DFT results

Task: estimate the r²SCAN+rVV10 result for rhombohedral VPbO2 (R-3m, No. 166).
Answer: magnetization M 0.46 Bohr magnetons per atom

Task: estimate the DFT-r2SCAN result for orthorhombic Ta3MoCo2 (Fmm2, No. 42).
Answer: room-temperature resistivity 59.0 μΩ cm

Q: What does PET-OMat-S (machine-learned potential) give for rhombohedral ZnAlPS (R3m, No. 160)?
A: The K_0 is 74 GPa.

Task: estimate the WC result for cubic Mn2CoAl (F-43m, No. 216) (shear strain of +3% between the [110] and [001] directions) (remark: doubtful: the run may have ended in a false, metastable or unconverged electronic or spin state).
Answer: maximum local spin moment 3.182 μB

Task: estimate the DFT-PBEsol result for Cs2MoO2S2 (C2/c) (-1.2% biaxial strain in the (001) plane).
Answer: static dielectric constant κ 6.4

Q: What does DFT-PBEsol give for monoclinic ordered AgAlS0.5Se1.5 (C2, No. 5) (uniaxial strain ∥ [100]: +3.6%, transverse dimensions constant) (remark: without LO-TO splitting)?
A: The top zone-centre optical mode is 381 cm-1.

Task: estimate the DFT-r2SCAN result for tetragonal Mg2PbGeSb4 (I-4, No. 82).
Answer: harmonic average of the effective mass of holes over crystal directions 0.115 m_0

Q: What does DFT-HSE06 give for tetragonal MoPt3Zn2 (P4/mmm, No. 123)?
A: The atomic volume is 14.5 Å3/atom.

Q: What does BLYP give for trigonal AlAu2Cu9 (P-3m1, No. 164)?
A: The atomic volume is 14.2 Å3/atom.

Q: What does WC give for trigonal ScIn2N3 (P-3m1, No. 164) (-0.75% isotropic strain within the (0001) plane)?
A: The calculated E_g^dir is 1.087 eV.

Q: What does EAM (force field) give for tetragonal Ta4AlW5 (P4/mmm, No. 123) (remark: without LO-TO splitting)?
A: The top zone-centre optical mode is 267 cm-1.

Q: What does PET-OMat-S (machine-learned potential) give for hexagonal La2GaSn2Ge (P-6m2, No. 187)?
A: The polycrystalline shear modulus in the Voigt-Reuss-Hill approximation is 10.63 GPa, the E_Hill is 29.80 GPa, the elastic stiffness constant C11 is 66.98 GPa, the elastic stiffness constant C12 is 64.06 GPa, the elastic stiffness constant C13 is 30.54 GPa and the elastic stiffness constant C33 is 76.67 GPa.

Task: estimate the PET-OMat-S (machine-learned potential) result for hexagonal SnFe3Ge2 (P6/mmm, No. 191).
Answer: polycrystalline shear modulus in the Voigt-Reuss-Hill approximation 60.39 GPa, E_Hill 151.8 GPa, elastic stiffness constant C11 188.2 GPa, elastic stiffness constant C12 82.74 GPa, elastic stiffness constant C13 43.58 GPa and elastic stiffness constant C33 221.8 GPa

Task: estimate the SevenNet-0 (machine-learned potential) result for tetragonal ordered Hf0.5Zr1.5Pd (P4mm, No. 99) (4 GPa).
Answer: atomic volume 19.6 Å3/atom

Q: What does LAK give for rhombohedral LaCuPdIn (R3m, No. 160)?
A: The DOS within ~0.2 eV of E_F is 0.702 states/eV per atom and the mean magnitude of the group velocity on the Fermi surface is 4.327 10⁵ m/s.

Q: What does DFT-PBEsol give for tetragonal Ca2RuNiGe2 (P-4m2, No. 115)?
A: The K_0 is 67 GPa.

Task: estimate the DFT-r2SCAN result for tetragonal BaRuGa3 (I4mm, No. 107).
Answer: formation energy per atom -0.30 eV/atom

Task: estimate the Stillinger-Weber (force field) result for orthorhombic Hg3Se2Te (C222, No. 21) (remark: without LO-TO splitting).
Answer: top zone-centre optical mode 209 cm-1

Q: What does DFT-PBEsol give for monoclinic BeSiBiSb (Cc, No. 9)?
A: The formation energy per atom is 0.21 eV/atom.

Q: What does PBEsol+D3(BJ) give for trigonal BeS (P-3m1, No. 164) (-3% (0001) biaxial strain, out-of-plane dimension fixed)?
A: The frequency of the lowest Γ-point optical mode (negative values denote imaginary frequencies) is 173.2 cm-1.

Q: What does r²SCAN+rVV10 give for trigonal Pt9Al2Ga (P-3m1, No. 164) (remark: doubtful: it includes the strain energy of another functional's geometry)?
A: The formation energy per atom is -0.64 eV/atom.

Task: estimate the DFT-PBEsol result for tetragonal Ti2ZnSn (P4/mmm, No. 123) (with the lattice vectors of Ti2ZnAl).
Answer: ρ_0λ within the basal plane 7.878 10⁻¹⁶ Ω m² and ρλ figure of merit for c-axis transport 20.94 10⁻¹⁶ Ω m²

Q: What does r²SCAN-L give for trigonal Co6N (P-31m, No. 162)?
A: The magnetization M is 1.38 Bohr magnetons per atom.

Q: What does rVV10 give for trigonal ScGeTe3 (P-31m, No. 162)?
A: The K_0 is 28 GPa.

Q: What does DFT-PBEsol give for tetragonal CsHg4P2As (P4/mmm, No. 123)?
A: The K_0 is 27 GPa.

Q: What does DFT-r2SCAN give for Cu3BiS4 (I-42m)?
A: The formation energy per atom is -0.31 eV/atom.

Task: estimate the DFT-r2SCAN result for orthorhombic SrPtGe3 (Fmm2, No. 42).
Answer: DOS within ~0.4 eV of E_F 0.310 states/eV per atom

Task: estimate the DFT-PBEsol result for rhombohedral CsBaF3 (R3c, No. 161) (remark: doubtful).
Answer: harmonic average of the effective mass of holes over crystal directions 2.175 m_0

Task: estimate the PET-OMat-S (machine-learned potential) result for monoclinic PdAuZn (Cm, No. 8).
Answer: atomic volume 15.8 Å3/atom

Task: estimate the DFT-PBEsol result for trigonal Na2Mg2Si2O7 (P-31m, No. 162).
Answer: mean clamped-ion dielectric constant 2.868, directionally averaged long-wavelength refractive index 1.693 and birefringence (n_e − n_o) 0.012
Measurements on Na2Mg2Si2O7 (phase not stated) find a refractive index of 1.641 (at 589 nm, least principal value).

Q: What does PET-OMAD-S+D3(BJ) (machine-learned potential) give for orthorhombic ordered In0.4Ga0.4Al0.2N (Imm2, No. 44)?
A: The polycrystalline shear modulus in the Voigt-Reuss-Hill approximation is 77.04 GPa, the E_Hill is 200.1 GPa, the isotropic Poisson ratio (VRH) is 0.299, the Vickers hardness H_V from an empirical formula is 11.63 GPa, the speed of sound (longitudinal, polycrystalline) is 6.574 km/s and the polycrystalline transverse sound velocity is 3.523 km/s.

Task: estimate the r²SCAN+SOC result for tetragonal LiMgLaPd2 (I-4m2, No. 119) (uniaxial [100] strain of +0.8%).
Answer: calculated band gap E_g 0.00 eV